crystal, symmetry, case, functional, remark, result
zircon-type hafnium silicate, -, "silicon on the hafnium site (SiHf), charge 0, atom: O with 2 Si at 1.65 to 1.77 Å and 1 Hf at 2.16 Å, 1.8 Å from the defect", HSE06 ΔSCF on r²SCAN geometries, such values missed their lab check, binding-energy shift of the O 1s photoemission peak from its position in the defect-free material 1.25 eV
the Rh vacancy on Al-terminated CsCl-type RhAl(111), -, "ideal cut, lowest-energy termination", r²SCAN + transition-state theory with r²SCAN vibrations, this method missed its lab check on pure metals' adatoms; this ideal face wouldn't be stable in equilibrium, "log₁₀(D_d / cm² s⁻¹) at 300 °C -23.3; log₁₀ δD (surface mass transport, cm³/s, 100 °C, stoichiometric) -50.9; log₁₀ δD (surface mass transport, cm³/s, 300 °C, stoichiometric) -37.2; log₁₀ δD (surface mass transport, cm³/s, 400 °C, stoichiometric) -33.4"
LuCu2Si2, I4/mmm, r2SCAN structure, r²SCAN + Boltzmann transport with a constant mean free path, this method missed its lab check, apparent charge-carrier density from the modulus of the mean Hall constant at 295 K 2.75 ×10²² cm⁻³; Hall mobility μ_H at 295 K per nanometer of mean free path 1.25 cm²/(V s)
V + Cr system (two neutral atoms in free space), -, lowest-energy electronic state found, scalar-relativistic r²SCAN, -, highest occupied molecular orbital (HOMO) energy at r = 1.1 Å -3.15 eV; highest occupied molecular orbital (HOMO) energy at r = 1.2 Å -3.23 eV; highest occupied molecular orbital (HOMO) energy at r = 1.3 Å -3.38 eV; highest occupied molecular orbital (HOMO) energy at r = 1.4 Å -3.46 eV; highest occupied molecular orbital (HOMO) energy at r = 1.5 Å -3.77 eV; highest occupied molecular orbital (HOMO) energy at r = 1.6 Å -4.13 eV